First-principles data

crystal, symmetry, functional, result
NaBeF3, C2/c, r2SCAN, energy offset between the first and second valence bands 0.03 eV
monoclinic SrGeOsO6, C2, r2SCAN, electron effective mass m_e* at 14° from c 22 m0; electron mass parallel to the b-axis 31 m0
monoclinic Na2Cu(CO3)(SO4), P21/m, r²SCAN+U, formation energy from the elements -1.69 eV per atom
monoclinic Ba2SrLaSe4, P2/m, r²SCAN+rVV10, V/N 32.1 A^3/atom